DFT results

In6P5As [P3m1]
functional: PBE
lattice constant a: 4.228 Å
lattice parameter c: 20.84 Å